Simulation summary

compound  system  theory  remark  result
hydroxylated hexagonal La2O3(0001), with 10.0 OH per nm²  Cl atom (in Cl3Zr; bonded to Zr, and to La of the surface; accepting 2 H bonds from O; one of 2 alike) of the adsorbed product of the step O-H* + ZrCl4 → O-ZrCl3* + HCl, coverage 0.83 per nm²  r2SCAN ΔSCF on r2SCAN+rVV10 geometries  not checked against measurements; one of several forms of this termination; the surface is metastable, as it has a lower form; the product may have lower forms  initial-state part of the Cl 2p3/2 shift (relative to Cl bonded to Zr in gaseous ZrCl4) -2.73 eV
(111) face of TiN with NH filling all positions of the missing next nitrogen layer  Cl atom (in ClH2Si; bonded to Si; accepting 2 H bonds from N) of the adsorbed product of the step N-H* + SiH2Cl2 → N-SiH2Cl* + HCl, coverage 1.08 per nm²  r2SCAN ΔSCF on r2SCAN+rVV10 geometries  not checked against measurements; an idealized termination; the product may have lower forms  initial-state part of the Cl 2p3/2 shift (relative to Cl bonded to Si in gaseous SiH2Cl2, after adding the adsorbate-free surface's work function) -1.68 eV